Calculated properties

formula & symmetry & theory & result \\
\hline
CrRh5Pt2 & I4/mmm, no. 139 & r2SCAN meta-GGA & average QTAIM atomic volume of Cr 9.5 Å^3; average QTAIM atomic volume of Rh 14.2 Å^3; average QTAIM atomic volume of Pt 15.7 Å^3 \\
MgCrB4 & Pbam, no. 55 & r2SCAN meta-GGA & average QTAIM atomic volume of Mg 5.1 Å^3; average QTAIM atomic volume of Cr 9.1 Å^3; average QTAIM atomic volume of B 10.0 Å^3 \\
Cs2BaInBi2 & Pmc21, no. 26 & r2SCAN+rVV10 & average QTAIM atomic volume of Cs 39.9 Å^3; average QTAIM atomic volume of Ba 31.1 Å^3; average QTAIM atomic volume of In 33.4 Å^3; average QTAIM atomic volume of Bi 53.5 Å^3 \\
SrFeAlO4 & I-4, no. 82 & r2SCAN+U & average QTAIM atomic volume of Sr 18.2 Å^3; average QTAIM atomic volume of Fe 9.4 Å^3; average QTAIM atomic volume of Al 3.6 Å^3; average QTAIM atomic volume of O 18.2 Å^3 \\
Na2S5 & Pnma & r2SCAN meta-GGA & average QTAIM atomic volume of Na 9.6 Å^3; average QTAIM atomic volume of S 28.6 Å^3 \\
Remeika phase Sm3Rh4Sn13 & - & r2SCAN meta-GGA & average QTAIM atomic volume of Sm 19.8 Å^3; average QTAIM atomic volume of Rh 20.8 Å^3; average QTAIM atomic volume of Sn 24.3 Å^3 \\
BaFe2H6 & P6/mmm, no. 191 & r2SCAN meta-GGA & average QTAIM atomic volume of Ba 25.4 Å^3; average QTAIM atomic volume of Fe 12.7 Å^3; average QTAIM atomic volume of H 7.0 Å^3 \\
CaMg5S6 & C2/m & r2SCAN meta-GGA & average QTAIM atomic volume of Ca 12.2 Å^3; average QTAIM atomic volume of Mg 5.8 Å^3; average QTAIM atomic volume of S 30.2 Å^3 \\
AuPS4 & P-1 & r2SCAN+rVV10 & average QTAIM atomic volume of Au 24.7 Å^3; average QTAIM atomic volume of P 10.5 Å^3; average QTAIM atomic volume of S 29.0 Å^3 \\
Ti2GeN & R-3m, no. 166 & r2SCAN meta-GGA & average QTAIM atomic volume of Ti 9.5 Å^3; average QTAIM atomic volume of Ge 21.3 Å^3; average QTAIM atomic volume of N 11.5 Å^3 \\
La2Au2Si3 & Cmcm, no. 63 & r2SCAN meta-GGA & average QTAIM atomic volume of La 21.7 Å^3; average QTAIM atomic volume of Au 22.9 Å^3; average QTAIM atomic volume of Si 19.8 Å^3 \\
C4H8CdCl2N8 & P21/c, no. 14 & r2SCAN+rVV10 & average QTAIM atomic volume of Cd 15.2 Å^3; average QTAIM atomic volume of C 5.5 Å^3; average QTAIM atomic volume of N 16.8 Å^3; average QTAIM atomic volume of H 3.1 Å^3; average QTAIM atomic volume of Cl 31.4 Å^3 \\
Y4Au3Sn & Pmm2, no. 25 & r2SCAN meta-GGA & average QTAIM atomic volume of Y 16.6 Å^3; average QTAIM atomic volume of Au 32.7 Å^3; average QTAIM atomic volume of Sn 34.4 Å^3 \\
Ag2InAsS4 & P1, no. 1 & r2SCAN meta-GGA & average QTAIM atomic volume of Ag 19.8 Å^3; average QTAIM atomic volume of In 16.3 Å^3; average QTAIM atomic volume of As 17.6 Å^3; average QTAIM atomic volume of S 23.6 Å^3 \\
CoGaAlO4 & P41 & r2SCAN+U & average QTAIM atomic volume of Co 8.6 Å^3; average QTAIM atomic volume of Ga 8.7 Å^3; average QTAIM atomic volume of Al 3.2 Å^3; average QTAIM atomic volume of O 12.0 Å^3 \\
PrRhIn & P-62m, no. 189 & r2SCAN meta-GGA & average QTAIM atomic volume of Pr 20.8 Å^3; average QTAIM atomic volume of Rh 24.9 Å^3; average QTAIM atomic volume of In 22.5 Å^3 \\
Zr4GaAlC2 & P-6m2, no. 187 & r2SCAN meta-GGA & average QTAIM atomic volume of Zr 14.3 Å^3; average QTAIM atomic volume of Ga 25.3 Å^3; average QTAIM atomic volume of Al 26.1 Å^3; average QTAIM atomic volume of C 14.6 Å^3 \\
Ba2InBi2 & Cmc21, no. 36 & r2SCAN+rVV10 & average QTAIM atomic volume of Ba 32.9 Å^3; average QTAIM atomic volume of In 31.7 Å^3; average QTAIM atomic volume of Bi 55.3 Å^3 \\
SrAuZn2Sn & Imm2, no. 44 & r2SCAN meta-GGA & average QTAIM atomic volume of Sr 19.4 Å^3; average QTAIM atomic volume of Au 28.9 Å^3; average QTAIM atomic volume of Zn 18.8 Å^3; average QTAIM atomic volume of Sn 25.8 Å^3 \\
Pb3CdI2Cl6 & C2/m, no. 12 & r2SCAN+rVV10 & average QTAIM atomic volume of Pb 25.3 Å^3; average QTAIM atomic volume of Cd 16.4 Å^3; average QTAIM atomic volume of I 49.3 Å^3; average QTAIM atomic volume of Cl 33.3 Å^3 \\
BaTiSe3 & Cmc21 & r2SCAN+rVV10 & average QTAIM atomic volume of Ba 27.4 Å^3; average QTAIM atomic volume of Ti 9.5 Å^3; average QTAIM atomic volume of Se 30.7 Å^3 \\
CaCuAl4 & Cmcm, no. 63 & r2SCAN meta-GGA & average QTAIM atomic volume of Ca 13.4 Å^3; average QTAIM atomic volume of Cu 26.9 Å^3; average QTAIM atomic volume of Al 16.7 Å^3 \\
LuFe4Ge2 & P42/mnm, no. 136 & r2SCAN meta-GGA & average QTAIM atomic volume of Lu 14.8 Å^3; average QTAIM atomic volume of Fe 12.9 Å^3; average QTAIM atomic volume of Ge 18.5 Å^3 \\
Cu4AuZn5 & P4/mmm & r2SCAN meta-GGA & average QTAIM atomic volume of Cu 12.8 Å^3; average QTAIM atomic volume of Au 19.4 Å^3; average QTAIM atomic volume of Zn 12.1 Å^3 \\
PdGeIrO6 & P-31c, no. 163 & r2SCAN meta-GGA & average QTAIM atomic volume of Pd 12.3 Å^3; average QTAIM atomic volume of Ge 6.0 Å^3; average QTAIM atomic volume of Ir 11.2 Å^3; average QTAIM atomic volume of O 10.6 Å^3 \\
Ca4Te3I2 & C2/m & r2SCAN+rVV10 & average QTAIM atomic volume of Ca 14.8 Å^3; average QTAIM atomic volume of Te 51.4 Å^3; average QTAIM atomic volume of I 51.7 Å^3 \\
Ni4Pt4Cu5 & I4/m, no. 87 & r2SCAN meta-GGA & average QTAIM atomic volume of Ni 10.6 Å^3; average QTAIM atomic volume of Pt 16.9 Å^3; average QTAIM atomic volume of Cu 10.4 Å^3 \\
LaIn5 & Immm, no. 71 & r2SCAN meta-GGA & average QTAIM atomic volume of La 24.2 Å^3; average QTAIM atomic volume of In 27.2 Å^3 \\
cobalt dioxide & Pnma, no. 62 & r2SCAN+U & average QTAIM atomic volume of Co 6.7 Å^3; average QTAIM atomic volume of O 11.0 Å^3 \\
Ba2B10O17 & P-1, no. 2 & r2SCAN meta-GGA & average QTAIM atomic volume of Ba 24.5 Å^3; average QTAIM atomic volume of B 1.4 Å^3; average QTAIM atomic volume of O 14.7 Å^3 \\
LaYCu & I4mm & r2SCAN meta-GGA & average QTAIM atomic volume of La 30.7 Å^3; average QTAIM atomic volume of Y 23.6 Å^3; average QTAIM atomic volume of Cu 27.7 Å^3 \\
RbK2MgBr5 & Immm & r2SCAN+rVV10 & average QTAIM atomic volume of Rb 30.9 Å^3; average QTAIM atomic volume of K 21.9 Å^3; average QTAIM atomic volume of Mg 5.8 Å^3; average QTAIM atomic volume of Br 41.6 Å^3 \\